Mg2PbCdO4 [Pmm2, #25]; MS0; calculated minimum direct band gap 1.853 eV
SnS2 [P21/c, #14], under biaxial strain of -3% in the (100) plane; SCAN; calculated minimum direct band gap 2.352 eV [experiment: unstrained SnS2 (CdI2 type (C6), P-3m1): smallest direct gap = 2.88 eV (direct transition, optical absorption)]